According to PET-MAD-S 1.6 (machine-learned potential), γ''-iron mononitride ((001) in-plane biaxial strain of +2.4%, no out-of-plane cell relaxation) has a lowest q = 0 optical phonon frequency ν$_{opt}$ (minus sign if imaginary) of 618.6 cm-1.